Computed values

With r2SCAN meta-GGA, we obtain for Sm2CoGa3 (Pmm2, No. 25) (remark: 4f levels left out) a theoretical band gap of 0.0 eV.
With DD-RSH-CAM with spin-orbit coupling, we obtain for Al3PSe3 (Cm, No. 8) a theoretical band gap of 2.4 eV.
Calculations on Al(OH)F2 (C2/m, No. 12) with r2SCAN meta-GGA yield a net magnetic moment of 0.0 μB per atom.
Calculations on Pt5Sn2 (P4/mmm, No. 123) with DFT (PBE) yield a shear modulus of 59 GPa and a Young's modulus of 158 GPa.